hydroxylated (0001) surface of α-Al2O3 with a bridging OH density of 15.3 nm⁻², reaction O-H* + V(NMe2)4 → O-V(NMe2)3* + HNMe2 (first ligand exchange), 1.37 nm² supercell by r2SCAN+rVV10 => formed V-O bond length in the final state (FS) 1.83 Å